Simulation summary

Task: estimate the r2SCAN meta-GGA result for Zr6Ru7Al16 (Fm-3m).
Answer: mass density 6.03 g/cm3, energy relative to competing phases 23 meV/atom, E_coh per atom 5.38 eV per atom and total density of states (TDOS) at EF 0.53 per eV per atom

Task: estimate the r2SCAN meta-GGA result for cubic perovskite RbPaO3.
Answer: net magnetic moment μ 0.00 Bohr magnetons per atom